Computed values

With DFT-PBEsol, we obtain for a (101̄0) slab of hexagonal close-packed zirconium (13.8-Å-thick slab) a mean distance to the nearest neighbour of 3.097 Å, a distance between the film's outermost nuclei of 11.73 Å and a shortest distance between two atoms of 3.061 Å.
Calculations on the (10-10) surface of wurtzite InAs (space group P63mc) (3.7 Å film) with DFT-PBEsol yield a mean distance to the nearest neighbour of 2.600 Å, a distance between the film's outermost nuclei of 2.023 Å and a shortest distance between two atoms of 2.600 Å.
With DFT-PBEsol, we obtain for a (101̄0) slab of Mg₂ZnO₃ (space group P3̄m1) (7.8-Å-thick slab) a mean distance to the nearest neighbour of 1.957 Å, a distance between the film's outermost nuclei of 6.883 Å and a shortest distance between two atoms of 1.876 Å.
Calculations on a (110) slab of ordered Mg₀.₈Zn₀.₂O (space group I4/mmm) (4.2-Å-thick slab) with DFT-PBEsol yield a mean distance to the nearest neighbour of 2.101 Å, a distance between the film's outermost nuclei of 2.271 Å and a shortest distance between two atoms of 2.095 Å.
With r2SCAN+D3(BJ), we obtain for an ultrathin sheet of ordered InTe₀.₅Se₀.₅ (space group P3m1) (1-layer) a mean distance to the nearest neighbour of 2.742 Å, a height between the outermost atoms of 5.434 Å and a lattice constant a of 4.167 Å.
With DFT-PBE, we obtain for the (11-20) surface of PbGe2C (space group P-6m2) (3.9 Å film) a mean distance to the nearest neighbour of 2.115 Å, a distance between the film's outermost nuclei of 2.934 Å and a shortest distance between two atoms of 1.867 Å.
With DFT-PBE, we obtain for a (010) slab of HfZrNbN₃ (space group Imm2) (9.0-Å-thick slab) a mean distance to the nearest neighbour of 2.201 Å, a distance between the film's outermost nuclei of 7.074 Å and a shortest distance between two atoms of 2.130 Å.
Calculations on a (112̄0) slab of ordered K₀.₅Na₀.₅F (space group R3̄m) (8.7-Å-thick slab) with DFT-PBEsol yield a mean distance to the nearest neighbour of 2.342 Å, a distance between the film's outermost nuclei of 7.333 Å and a shortest distance between two atoms of 2.213 Å.
With DFT-PBEsol, we obtain for a (112̄0) slab of Si₂CGe (space group P3m1) (3.4-Å-thick slab) a mean distance to the nearest neighbour of 1.990 Å, a distance between the film's outermost nuclei of 2.896 Å and a shortest distance between two atoms of 1.759 Å.
Calculations on a sheet of α-HgI2 (space group P42/nmc) (5 layers) with r2SCAN+D3(BJ) yield a mean distance to the nearest neighbour of 2.827 Å, a height between the outermost atoms of 28.80 Å and a mean spacing of the layers of 6.313 Å.
With DFT-PBE, we obtain for a (110) slab of LaSO (space group Cmce) (10.9-Å-thick slab) a mean distance to the nearest neighbour of 2.231 Å, a distance between the film's outermost nuclei of 9.951 Å and a shortest distance between two atoms of 2.115 Å.
With PBE+D3(BJ), we obtain for an ultrathin sheet of GaS (gallium(II) sulfide) (space group R3̄m) (3-layer) a mean distance to the nearest neighbour of 2.344 Å, a height between the outermost atoms of 19.99 Å and a mean spacing of the layers of 7.685 Å.